First-principles data

1. MgPb2SSe2 (P-3m1, trigonal): MS1 computed lowest direct band-gap energy E_dir 0.922 eV
2. Br2FLa (P63/mmc, hexagonal), uniaxially strained by +0.75% along [11-20]: HSE06+D3 (remark: doubtful: the cell may not be fully relaxed) atomic volume 27 Å3/atom
3. A15 Mo3Sn, -3% equibiaxial strain in (001): TM atomic volume 16 Å3/atom
4. Hf2Rh3Sc (P4/mmm, tetragonal): DFT-LDA atomic volume 16 Å3/atom
5. ordered Ra2SrSe2.5S0.5 (C2/m, monoclinic): GGA-PBEsol atomic volume 35 Å3/atom
6. BeCl3Rb (Cmc21, orthorhombic): GW (G0W0 from HSE06) computed band gap Eg 8.4 eV
7. Sr2Au3Ge (R-3m), +0.75% biaxial strain in the (0001) plane: HISS lowest q = 0 optical phonon frequency ν_opt (minus sign if imaginary) 30.77 cm^-1
8. tin diselenide (Pa-3, cubic): r²SCAN mass density 5.161 g/cc, nearest-neighbor distance averaged over all atoms 2.595 angstrom, lattice constant a 7.088 angstrom, average distance from the Sn site to its 6 nearest neighbors 3.017 angstrom [expt.: SnSe2 (trigonal, P-3m1): density = 6.01 g/cm³]
9. Cd3GaIn2P3Se3 (Cm, monoclinic), +1.6% biaxial strain in (010), no Poisson relaxation: HSE (remark: without LO-TO splitting) top zone-centre optical mode 334 cm^-1
10. B3InP2Sb2 (P-4m2, tetragonal): GGA-PBEsol atomic volume 18 Å3/atom
11. hexagonal lanthanum oxide (P-3m1, trigonal): r²SCAN static k value 26 [expt.: static permittivity = 30 (approximate value)]
12. ordered Hg0.25Zn0.75S0.75Se0.25 (R3m, rhombohedral): HSE computed lowest direct band-gap energy E_dir 1.764 eV